{"compound": "rhombohedral Ge2ZrTiO6", "space_group": "R3m, no. 160", "method": "SevenNet-0 (machine-learned potential)", "elastic constant C44 [GPa]": 18.86, "Poisson's ratio (Hill average)": 0.360, "longitudinal speed of sound in a polycrystal [km/s]": 5.283, "transverse speed of sound in a polycrystal [km/s]": 2.470, "elastic Debye temperature [K]": 344.9}